HSE06 on r²SCAN geometries predicts that an O atom (bonded to 2 In and 1 Zn; 3.17 Å from the defect) at interstitial H (charge -1; as H on metal; nearest metals Ga at 1.6 Å, Zn at 2.4 Å, Zn at 2.4 Å, Zn at 2.8 Å and In at 3.0 Å) in reduced-density amorphous InGaZnO4 (ρ = 5.24 g cm⁻³) (remark: such values missed their lab check; a learned potential made the glass; usually not the lowest form at this charge) has a C_Q (e²qQ/h) of ¹⁷O of 4.58 MHz.